Simulation summary

LC-ωPBE-D3(BJ)/SMD//B3LYP-D4 predicts that the oxidation of the Ge–Si linkage in the SiGe model compound Ge(GeH3)(SiH3)(OH)–SiH3 with AcOOH in H2O (3 further explicit waters, etchant at 1 mol/L, multistep oxidation) (remark: this method missed its lab check) has a ΔGRC relative to isolated reactants (T = 25 °C) of 9.6 kJ/mol, a first transition-state free energy referenced to the reactants at infinite separation (silicon–oxygen bond formation, 25 °C) of 84.9 kJ/mol, a Gibbs free energy of the first intermediate (bond intact) relative to the separated reactants at 25 °C of 74.0 kJ/mol, a Gibbs energy of the second intermediate relative to the separated reactants (with the bond whole, 25 °C) of 63.3 kJ/mol, a Gibbs energy of the third transition state relative to the separated reactants (Ge-O forms, Ge-Si breaks and O-O breaks, 25 °C) of 89.3 kJ/mol and a ΔG of the product complex vs. separated reactants (25 °C) of -428.4 kJ/mol.

PBE0-D3(BJ)/SMD//B3LYP-D4 predicts that Si–H bond cleavage in the silicon cluster model Si(SiH3)3-H by HF2⁻ in aqueous solution (3 further explicit waters, etchant at 1 mol/L, associative path) (remark: this method missed its lab check) has a ΔGRC relative to isolated reactants (T = 25 °C) of 29.2 kJ/mol, a ΔG‡(TS1) relative to separated reactants (Si–F formation + 2 H transfers, 25 °C) of 74.1 kJ/mol, a Gibbs free energy change for forming the intermediate adduct from the separated reactants at 25 °C of 66.7 kJ/mol, a free energy of the Si–H cleavage/H-transfer transition state TS2 at 25 °C relative to the reactants at infinite separation of 85.9 kJ/mol and a ΔG of the product complex vs. separated reactants (25 °C) of -6.9 kJ/mol.

ωB97M-V/C-PCM//B3LYP-D4 gives SiO2 etching by aqueous HF2⁻ plus NH4⁺ (cluster Si(OH)F2-OSiH3, Si-O bond broken) (3 further explicit waters, etchant at 1 mol/L, its parts already together, associative path) (remark: this method missed its lab check) a ΔGRC relative to isolated reactants (T = 25 °C) of 20.2 kJ/mol, a first transition-state free energy referenced to the reactants at infinite separation (silicon–fluorine bond formation, 25 °C) of 27.8 kJ/mol, a relative Gibbs energy of intermediate 1 (adduct, 25 °C, separated reactants = 0) of -5.1 kJ/mol, a free energy of the second transition state (Si-F bond formation with 3 hydrogen transfers) with respect to the isolated reactants at 25 °C of 36.9 kJ/mol, a Gibbs free energy of the second intermediate (adduct) relative to the separated reactants at 25 °C of -17.0 kJ/mol and a G(INT3, adduct) − G(separated reactants) at 25 °C of 22.9 kJ/mol.

LC-ωPBE-D3(BJ)/SMD//B3LYP-D4 predicts that the combined attack of HF and H3O⁺ on Ge(OH)3-OH with Ge–O bond breaking in aqueous medium (3 further explicit waters, etchant at 1 mol/L, its parts already together, associative path) (remark: this method missed its lab check) has a ΔGRC relative to isolated reactants (T = 25 °C) of 26.4 kJ/mol, a ΔG‡(TS1) vs. separated reactants (Ge–F formation + H transfer, 25 °C) of 43.7 kJ/mol, a relative Gibbs energy of intermediate 1 (adduct, 25 °C, separated reactants = 0) of 35.4 kJ/mol, a Gibbs free energy of the second intermediate (adduct) relative to the separated reactants at 25 °C of 16.2 kJ/mol, a G(INT3, adduct) − G(separated reactants) at 25 °C of 5.7 kJ/mol and a free energy at 25 °C of the third activated complex (cleavage of the Ge-O bond) with the separated reactants taken as zero of 23.7 kJ/mol.